Computed values

With r2SCAN, we obtain for GeAs2O5 (space group Pbcn) a net magnetization of 0.0 Bohr magnetons per atom.
Calculations on Ni3Co2P3 (space group Pbam) with r2SCAN yield a net magnetization of 0.0 Bohr magnetons per atom.
With r2SCAN, we obtain for Ta2TiSi2B4 (space group Immm) a net magnetization of 0.0 Bohr magnetons per atom.
Calculations on SnRhF7 (space group C2221) with r2SCAN yield a net magnetization of 0.0 Bohr magnetons per atom.
Calculations on Sc18CsAs12Te9 (space group P-62m) with r²SCAN+rVV10 yield a net magnetization of 0.0 Bohr magnetons per atom.
With PBE0, we obtain for YKCs2H6 (space group Fm-3m) a net magnetization of 0.0 Bohr magnetons per atom.
Calculations on Ba3Ag2O5 (space group Cmcm) with r2SCAN yield a net magnetization of 0.0 Bohr magnetons per atom.
Calculations on GaAsO4 (space group P21/c) with r2SCAN yield a net magnetization of 0.0 Bohr magnetons per atom.
Calculations on RuThTe (space group F-43m) with r2SCAN yield a net magnetization of 0.0 Bohr magnetons per atom.
Calculations on CaYGe3 (space group Pmmn) with r2SCAN yield a net magnetization of 0.0 Bohr magnetons per atom.
Calculations on epsilon carbide (Fe3C) with OFR2 yield a net magnetization of 1.5 Bohr magnetons per atom. As measured, Fe3C (cementite, Pnma) has a saturation moment per atom of 1.2 μB (291 K, average per Fe atom at 18 C).
With r2SCAN, we obtain for Pd3CaS4 (space group Pm-3n) a net magnetization of 0.0 Bohr magnetons per atom.
With r2SCAN, we obtain for MgAcSrAsO6 (space group P42/mmc) a net magnetization of 0.0 Bohr magnetons per atom.
Calculations on Ir6Ru4Sb11Te9 (space group P1) with r2SCAN yield a net magnetization of 0.0 Bohr magnetons per atom.
Calculations on Al2GaCuAs2S2 (space group P-4m2) with r2SCAN yield a net magnetization of 0.0 Bohr magnetons per atom.
Calculations on YLaSi2B2O10 (space group Pc) with HSE06 yield a net magnetization of 0.0 Bohr magnetons per atom.
With r²SCAN+U, we obtain for CrSrO3 (space group P4/mmm) a net magnetization of 0.0 Bohr magnetons per atom.
With r2SCAN, we obtain for IrOsVMg (space group F-43m) a net magnetization of 0.0 Bohr magnetons per atom.
With r2SCAN, we obtain for Ta12Ag13N11 (space group P-3m1) a net magnetization of 0.0 Bohr magnetons per atom.
With r²SCAN+rVV10, we obtain for La6Cs2Te9 (space group P63/mcm) a net magnetization of 0.0 Bohr magnetons per atom.
With r²SCAN+rVV10, we obtain for CsSeS3 (space group C2) a net magnetization of 0.0 Bohr magnetons per atom.
With r2SCAN, we obtain for BiGeBO5 (space group P31) a net magnetization of 0.0 Bohr magnetons per atom.
Calculations on Ni3O4 (space group Cmmm) with HSE06 yield a net magnetization of 0.0 Bohr magnetons per atom.
With r²SCAN+rVV10, we obtain for Pb2Zr3B4 (space group P-3m1) a net magnetization of 0.0 Bohr magnetons per atom.
With r²SCAN+rVV10, we obtain for GaLuAs2 (space group P3m1) a net magnetization of 0.0 Bohr magnetons per atom.
With r2SCAN, we obtain for ZrGe2Si (space group Cmcm) a net magnetization of 0.0 Bohr magnetons per atom.
With r2SCAN, we obtain for Os7Re2Ti8Si2 (space group I4/mmm) a net magnetization of 0.0 Bohr magnetons per atom.
With r2SCAN, we obtain for K2BiSbTe4 (space group R-3m) a net magnetization of 0.0 Bohr magnetons per atom.
With r2SCAN, we obtain for In5Pd4Ir (space group Cmmm) a net magnetization of 0.0 Bohr magnetons per atom.
Calculations on AlBeHgCuTe4 (space group Pc) with r²SCAN+rVV10 yield a net magnetization of 0.0 Bohr magnetons per atom.
With r2SCAN, we obtain for Hg4Zr3Sc2B8 (space group R-3m) a net magnetization of 0.0 Bohr magnetons per atom.
With r2SCAN, we obtain for Mn7CoO8 (space group F-43m) a net magnetization of 0.0 Bohr magnetons per atom.